With HISS+SOC, we obtain for MgIr2Sn2 (P-3m1) a volume per atom of 18.4 Å³/atom.